compound	case	functional	remark	result
β-Si3N4(0001) with 6.0 NH2 and 6.0 NH per nm²	band of the N-H stretch of hydrogen-bonded NH2 bonded to Hf and Si (the lower in wavenumber of 2 such; one mode per cell) at the reacting site before the step N-HfCl2(NH2)* + NH3 → N-HfCl(NH2)2* + HCl (earlier: HfCl4 binds at N-H and loses Cl as HCl, then NH3 replaces the grafted group's Cl with NH2, releasing HCl), 1.5 nm² cell	r2SCAN+rVV10	such values missed their lab check in r2SCAN+rVV10	ω_harm 3195 cm^-1; harmonic freq. (deuterated, H → D) 2322 cm^-1
bare ruthenium (0001) substrate	band of the antisymmetric deformation of CH3 bonded to N (mixed with the umbrella of CH3 bonded to N; the higher in wavenumber of 2 such; 2 modes per cell) at the reacting site before the step NMe2* → MeN=CH2* + H* (earlier: NMe2 is adsorbed alone), lateral cell size 1.0 nm²	rev-vdW-DF2	such values missed their lab check in r2SCAN+rVV10	intensity-weighted mean harmonic frequency 1443 cm^-1